DFT results

At the r2SCAN+rVV10 level, Cd<sub>2</sub>Fe<sub>2</sub>O<sub>5</sub> (No. 46) shows a net magnetization of 0.00 Bohr magnetons per atom.